Calculated properties

We ran r2SCAN+rVV10 on rescaled rev-vdW-DF2 geometries on the N-terminated ε-TaN(10$\bar{1}$1) surface with one N atom 2.4 Å below it replaced by Ta (Ta moves off-site on relaxation) (remark: the same calculation in rev-vdW-DF2 missed its lab check on pure metals; metastable, as a structure with a displaced host atom lies over 1 eV lower) and found that its substitutional energy of Ta in place of N (Ta from bulk Ta, N to NH$_{3}$ gas − 3/2 H$_{2}$) is 8.51 eV.

When decomposition of adsorbed Al(CH$_{3}$)Cl to adsorbed AlCl and adsorbed CH$_{3}$ on the Rh(100) surface is calculated with rev-vdW-DF2 (remark: this method puts whole depositions too far uphill), the reaction energy with each species adsorbed separately is -0.42 eV.

When vacancy-assisted germanium migration in WC (P$\bar{6}$m2) (substitutional on the C site, paired with a C vacancy, chemical potentials limited by the elemental phases or spontaneous vacancy formation, competing compounds neglected) is calculated with optB86b-vdW on r2SCAN geometries (remark: the same calculation in r2SCAN missed its lab check; diffusion in real samples may be far faster), the E$_{a}$ for diffusion, equilibrium c$_{v}$, W-rich is 5.50 eV and the E$_{a}$ for diffusion, equilibrium c$_{v}$, C-rich is 5.99 eV.

When an O atom (bonded to 2 Ga and 1 Zn; 3.72 Å from the defect) at interstitial H (charge +1; as a hydroxyl; nearest metals Zn at 2.3 Å, Zn at 2.4 Å, Zn at 2.5 Å, Ga at 2.8 Å and Zn at 2.8 Å) in amorphous In-Ga-Zn oxide (In:Ga:Zn = 1:3:6) is calculated with r²SCAN (remark: not checked against measurements; a learned potential made the glass; without the cell's charged background, about 0.2 eV higher per unit of positive charge; with the core hole its sign may differ), the O 1s binding energy shift in the initial-state approximation, relative to the O mean in the pristine film is 0.48 eV and the initial-state ΔBE(O 1s) vs. the same atom without the defect is 0.03 eV.

We ran transition-state theory with Eckart tunneling on PBE0-D3(BJ)//ωB97X-D3(BJ) on the gas-phase protolysis WCl2F4 + HCl → WCl3F3 + HF (remark: the same calculation in ωB97M-V missed its lab check on rates) and found that its decadic logarithm of the reaction rate constant in cm³ per molecule per second at 100 °C in the high-pressure limit is -27.0, its decadic logarithm of the reaction rate constant in cm³ per molecule per second at 200 °C in the high-pressure limit is -24.0, its decadic logarithm of the reaction rate constant in cm³ per molecule per second at 300 °C in the high-pressure limit is -22.1 and its decadic logarithm of the reaction rate constant in cm³ per molecule per second at 400 °C in the high-pressure limit is -20.7.

We ran HSE06 ΔSCF on r2SCAN+rVV10 geometries on a Sn atom (in C4H13N2OSn; bonded to 2 N and O, and to 2 O of the surface) of the adsorbed product of the step O-Sn(NMe2)3* + H2O → O-Sn(NMe2)2(OH)* + HNMe2 (earlier: Sn(NMe2)4 binds at O-H and loses NMe2 as HNMe2) on ZnO(0001) (wurtzite, hydroxylated, 5.6 bridging OH/nm²) (coverage 0.92 × 10¹⁴ cm⁻²) (remark: not checked against measurements; the slab has an unscreened polarization field; the product may have lower forms) and found that its Sn 3d5/2 XPS shift relative to Sn bonded to 4 N in tetrakis(dimethylamido)tin vapor is -2.20 eV.

We ran HSE on a $\mathrm{N_{O}}$ center in hexagonal La$_{2}$O$_{3}$ (net magnetization 0 μB (q = +7), 1 μB (q = +6), metastable geometry for q = +7) (remark: it has rearranged away from the named sites; a lower electronic state was found; one charge is never the lowest (negative U); an unsure charge correction; one charge would lose its carrier to a band; such values missed their lab check) and found that its E$_{rel}$ (q = +7, from the q = +6 geometry) is 1.36 eV, its Huang–Rhys factor for lattice relaxation after the charge-state change +6 → +7, evaluated in charge state +7 is 38, its effective phonon frequency ħΩ for charge state +7 in the +7/+6 configuration coordinate diagram is 32 meV, its E$_{rel}$ (q = +6, from the q = +7 geometry) is 1.63 eV, its Huang–Rhys factor for lattice relaxation after the charge-state change +7 → +6, evaluated in charge state +6 is 43 and its effective phonon frequency ħΩ for charge state +6 in the +7/+6 configuration coordinate diagram is 35 meV.

When randomly placed Pd atoms on W sites in W (Im-3m) (3.0 per 100 lattice sites) is calculated with GGA-PBEsol, the shortest Pd–Pd distance is 2.79 Å, the closest Pd···W contact is 2.70 Å and the shortest W–W distance is 2.66 Å.

When interstitial hydrogen in amorphous indium magnesium oxide (In:Mg = 5:1) (E$_{F}$ = E$_{CBM}$, μ = ½E(H$_{2}$)) is calculated with DD-PBE0 (remark: a learned potential made the glass; not checked against measurements), the SD of E$_{form}$ over sites (charge state +1) is 0.21 eV and the width (standard deviation) of the distribution of formation energies over sites for charge -1 (hydride centers only at -1) is 0.31 eV.

When S on Si's site with added H near the interface of SiO2 on Si(001) (4.0 Å into the Si from interface 1) is calculated with r²SCAN (remark: one site in one model; one charge is only metastable; the same calculation in HSE06 missed its lab check), the E(+1/0) − E$_{V}$, with E$_{V}$ of Si is 0.84 eV and the E(0/-1) − E$_{V}$, with E$_{V}$ of Si is 1.03 eV.

When an ordered monolayer of the phosphonic acid C8H19O3P (R-PO(OH)2 → RPO3H* + ½ H2, R = octyl) on bare Nb(110) substrate (Γ = 4.34 molecules nm⁻², 1/cell) is calculated with rev-vdW-DF2 (remark: this kind of calculation missed its lab check; such changes were mostly too negative), the WF shift vs. uncoated substrate is -2.32 eV.

When the gas-phase electron–BCl$_{2}$(NiPr$_{2}$) collision process yielding the BCl(NiPr$_{2}$)⁺ fragment ion, a neutral Cl atom and 2 free electrons is calculated with r2SCAN-D4//ωB97X-D3(BJ) (remark: not checked against measurements), the minimum energy thermochemically required for the reaction at 0 K is 10.88 eV.